DFT results

| Formula | Space group | Functional | Remark | Result |
|---|---|---|---|---|
| BaZnAsF | P4/nmm | HSE06 + spin-orbit coupling | - | Seebeck coefficient S$_a$ of the undoped material at 600 K -346 uV/K; Seebeck coefficient S$_a$ of the undoped material at 900 K -234 uV/K; intrinsic c-axis thermopower at 600 K -833 uV/K; intrinsic c-axis thermopower at 900 K -561 uV/K |
| PrPt3B | P4mm | HSE06 | - | undoped Seebeck coefficient at 300 K 0 uV/K; undoped Seebeck coefficient at 600 K 1 uV/K; undoped Seebeck coefficient at 900 K 1 uV/K |
| γ-manganese tetraphosphide | - | r²SCAN + spin-orbit coupling | The undoped crystal's own electrons and holes change the coefficient by 10 μV/K or more up to 10¹⁸ per cm³ at 600 K and up to 10¹⁹ at 900 K, and the second set's often at heavier doping and lower temperature too. Those values hang on the gap, and on giving electrons and holes the same relaxation time. r2SCAN usually makes a gap too narrow. HSE06 gives these bands a gap of 1.70 eV | undoped Seebeck coefficient at 600 K 209 uV/K; undoped Seebeck coefficient at 900 K 159 uV/K |
| GeSeS | Pmm2, no. 25 | HSE06 + spin-orbit coupling | - | Seebeck coefficient S$_a$ of the undoped material at 600 K -23 uV/K; Seebeck coefficient S$_a$ of the undoped material at 900 K 32 uV/K; intrinsic Seebeck coefficient along the b axis at 600 K -546 uV/K; intrinsic Seebeck coefficient along the b axis at 900 K -435 uV/K; intrinsic c-axis thermopower at 600 K -885 uV/K; intrinsic c-axis thermopower at 900 K -661 uV/K |
| ordered Ba$_{0.5}$Ca$_{0.5}$As | P$\bar{6}$2m, no. 189 | HSE06 + spin-orbit coupling | - | undoped Seebeck coefficient at 300 K -430 uV/K; undoped Seebeck coefficient at 600 K -294 uV/K; undoped Seebeck coefficient at 900 K -249 uV/K |
| BaCdSbF | P4/nmm, no. 129 | HSE06 + spin-orbit coupling | - | undoped Seebeck coefficient at 600 K -231 uV/K; undoped Seebeck coefficient at 900 K -174 uV/K |
| CaGeSe$_2$ | Pm, no. 6 | r²SCAN + spin-orbit coupling | The undoped crystal's own electrons and holes change the coefficient by 10 μV/K or more up to 10¹⁸ per cm³ at 900 K, and the second set's often at heavier doping and lower temperature too. Those values hang on the gap, and on giving electrons and holes the same relaxation time. r2SCAN usually makes a gap too narrow. HSE06 gives these bands a gap of 1.05 eV | intrinsic thermopower along the most conductive direction at 600 K -105 uV/K; intrinsic thermopower along the most conductive direction at 900 K -84 uV/K; Seebeck coeff. (intrinsic, 2nd most conductive direction, 600 K) -95 uV/K; Seebeck coeff. (intrinsic, 2nd most conductive direction, 900 K) -56 uV/K; undoped Seebeck coefficient along the third-best conducting direction at 600 K 99 uV/K; undoped Seebeck coefficient along the third-best conducting direction at 900 K 17 uV/K |
| Cu$_2$SiS$_3$ | Cmc2$_1$, no. 36 | r²SCAN + spin-orbit coupling | - | undoped Seebeck coefficient at 900 K -230 uV/K |
| Mg$_3$AsN | P4/mbm, no. 127 | r²SCAN + spin-orbit coupling | - | Seebeck coefficient S$_a$ of the undoped material at 900 K -379 uV/K; intrinsic c-axis thermopower at 900 K -693 uV/K |
| PbPo | Fm-3m | r²SCAN + spin-orbit coupling | The undoped crystal's own electrons and holes change the coefficient by 10 μV/K or more up to 10¹⁹ per cm³ at 300 K, up to 10²⁰ at 600 K and up to 10²⁰ at 900 K, and the second set's often at heavier doping and lower temperature too. Those values hang on the overlap, and on giving electrons and holes the same relaxation time. r2SCAN can close a real gap. HSE06 gives these bands no gap | undoped Seebeck coefficient at 300 K 63 uV/K; undoped Seebeck coefficient at 600 K 51 uV/K; undoped Seebeck coefficient at 900 K 35 uV/K |
| strontium calcium arsenide SrCa$_2$As$_2$ | P$\bar{3}$m1, no. 164 | r²SCAN + spin-orbit coupling | - | Seebeck coefficient S$_a$ of the undoped material at 900 K -690 uV/K; intrinsic c-axis thermopower at 900 K -260 uV/K |
| scandium silver germanide ScAgGe | P$\bar{6}$2m, no. 189 | r²SCAN + spin-orbit coupling | The undoped crystal's own electrons and holes change the coefficient by 10 μV/K or more up to 10²⁰ per cm³ at 300 K, up to 10²¹ at 600 K and up to 10²¹ at 900 K, and the second set's often at heavier doping and lower temperature too. Those values, of which some even have their sign reversed, hang on the overlap, and on giving electrons and holes the same relaxation time. r2SCAN can close a real gap. HSE06 gives these bands no gap | undoped Seebeck coefficient at 300 K -16 uV/K; undoped Seebeck coefficient at 600 K -3 uV/K; undoped Seebeck coefficient at 900 K 12 uV/K |
| RuAsP | Pmn2$_1$, no. 31 | r²SCAN + spin-orbit coupling | The undoped crystal's own electrons and holes change the coefficient by 10 μV/K or more up to 10¹⁸ per cm³ at 600 K and up to 10¹⁹ at 900 K, and the second set's often at heavier doping and lower temperature too. Those values hang on the gap, and on giving electrons and holes the same relaxation time. r2SCAN usually makes a gap too narrow. HSE06 gives these bands a gap of 0.98 eV | Seebeck coefficient S$_a$ of the undoped material at 300 K 365 uV/K; Seebeck coefficient S$_a$ of the undoped material at 600 K 88 uV/K; Seebeck coefficient S$_a$ of the undoped material at 900 K -27 uV/K; intrinsic Seebeck coefficient along the b axis at 300 K -2 uV/K; intrinsic Seebeck coefficient along the b axis at 600 K -41 uV/K; intrinsic Seebeck coefficient along the b axis at 900 K -83 uV/K |
| strontium aluminum antimonide SrAl$_2$Sb$_2$ | R$\bar{3}$m, no. 166 | r²SCAN + spin-orbit coupling | The undoped crystal's own electrons and holes change the coefficient by 10 μV/K or more up to 10¹⁸ per cm³ at 300 K, up to 10¹⁹ at 600 K and up to 10¹⁹ at 900 K, and the second set's often at heavier doping and lower temperature too. Those values, of which some even have their sign reversed, hang on the gap, and on giving electrons and holes the same relaxation time. r2SCAN usually makes a gap too narrow. HSE06 gives these bands a gap of 0.29 eV | Seebeck coefficient S$_a$ of the undoped material at 300 K -167 uV/K; Seebeck coefficient S$_a$ of the undoped material at 600 K -166 uV/K; Seebeck coefficient S$_a$ of the undoped material at 900 K -166 uV/K; intrinsic c-axis thermopower at 300 K 202 uV/K; intrinsic c-axis thermopower at 600 K 147 uV/K; intrinsic c-axis thermopower at 900 K 134 uV/K |
| GaGeAsSe | P3m1, no. 156 | HSE06 + spin-orbit coupling | - | undoped Seebeck coefficient at 600 K -126 uV/K; undoped Seebeck coefficient at 900 K -100 uV/K |
| CdIn4Sb4Se | R3m | HSE06 + spin-orbit coupling | - | Seebeck coefficient S$_a$ of the undoped material at 300 K -69 uV/K; Seebeck coefficient S$_a$ of the undoped material at 600 K -51 uV/K; Seebeck coefficient S$_a$ of the undoped material at 900 K -52 uV/K |
| ZnIn$_2$TeSe$_3$ | P1, no. 1 | HSE06 + spin-orbit coupling | - | intrinsic thermopower along the most conductive direction at 900 K -233 uV/K; Seebeck coeff. (intrinsic, 2nd most conductive direction, 900 K) -723 uV/K; undoped Seebeck coefficient along the third-best conducting direction at 900 K -659 uV/K |
| copper tungsten oxide Cu$_2$WO$_4$ | P$\bar{1}$, no. 2 | r²SCAN + spin-orbit coupling | The undoped crystal's own electrons and holes change the coefficient by 10 μV/K or more up to 10¹⁹ per cm³ at 900 K, and the second set's often at heavier doping and lower temperature too. Those values, of which some even have their sign reversed, hang on the gap, and on giving electrons and holes the same relaxation time. r2SCAN usually makes a gap too narrow. HSE06 gives these bands a gap of 2.29 eV; The holes are so heavy that they may hop rather than move in bands, which the calculation assumes | intrinsic thermopower along the most conductive direction at 600 K -800 uV/K; intrinsic thermopower along the most conductive direction at 900 K -612 uV/K; Seebeck coeff. (intrinsic, 2nd most conductive direction, 600 K) -423 uV/K; Seebeck coeff. (intrinsic, 2nd most conductive direction, 900 K) -252 uV/K; undoped Seebeck coefficient along the third-best conducting direction at 600 K -115 uV/K; undoped Seebeck coefficient along the third-best conducting direction at 900 K -134 uV/K |
| ordered CdTe$_{0.875}$Se$_{0.125}$ | F$\bar{4}$3m, no. 216 | HSE06 + spin-orbit coupling | - | undoped Seebeck coefficient at 600 K -616 uV/K; undoped Seebeck coefficient at 900 K -403 uV/K |
| strontium aluminum silicide SrAl$_2$Si$_2$ | P$\bar{3}$m1, no. 164 | HSE06 + spin-orbit coupling | - | Seebeck coefficient S$_a$ of the undoped material at 300 K -59 uV/K; Seebeck coefficient S$_a$ of the undoped material at 600 K -78 uV/K; Seebeck coefficient S$_a$ of the undoped material at 900 K -88 uV/K; intrinsic c-axis thermopower at 300 K 25 uV/K; intrinsic c-axis thermopower at 600 K 48 uV/K; intrinsic c-axis thermopower at 900 K 63 uV/K |
| thallium dysprosium telluride TlDyTe$_2$ | R$\bar{3}$m, no. 166 | HSE06 | - | undoped Seebeck coefficient at 600 K 275 uV/K; undoped Seebeck coefficient at 900 K 162 uV/K |
| AgHgSbSe2 | P21/m | r²SCAN + spin-orbit coupling | The undoped crystal's own electrons and holes change the coefficient by 10 μV/K or more up to 10¹⁸ per cm³ at 300 K, up to 10¹⁹ at 600 K and up to 10²⁰ at 900 K, and the second set's often at heavier doping and lower temperature too. Those values, of which some even have their sign reversed, hang on the gap, and on giving electrons and holes the same relaxation time. r2SCAN usually makes a gap too narrow. HSE06 gives these bands a gap of 0.33 eV | intrinsic thermopower along the most conductive direction at 300 K -393 uV/K; intrinsic thermopower along the most conductive direction at 600 K -279 uV/K; intrinsic thermopower along the most conductive direction at 900 K -203 uV/K; Seebeck coeff. (intrinsic, 2nd most conductive direction, 300 K) 277 uV/K; Seebeck coeff. (intrinsic, 2nd most conductive direction, 600 K) 197 uV/K; Seebeck coeff. (intrinsic, 2nd most conductive direction, 900 K) 168 uV/K |
| zirconium monotelluride (ZrTe) | P$\bar{6}$m2, no. 187 | r²SCAN + spin-orbit coupling | The undoped crystal's own electrons and holes change the coefficient by 10 μV/K or more up to 10²⁰ per cm³ at 300 K, up to 10²⁰ at 600 K and up to 10²¹ at 900 K, and the second set's often at heavier doping and lower temperature too. Those values hang on the overlap, and on giving electrons and holes the same relaxation time. r2SCAN can close a real gap. HSE06 gives these bands no gap | undoped Seebeck coefficient at 300 K 38 uV/K; undoped Seebeck coefficient at 600 K 42 uV/K; undoped Seebeck coefficient at 900 K 26 uV/K |
| lead palladium oxide (PbPdO$_2$) | Imma, no. 74 | HSE06 + spin-orbit coupling | - | undoped Seebeck coefficient at 600 K 210 uV/K; undoped Seebeck coefficient at 900 K 122 uV/K |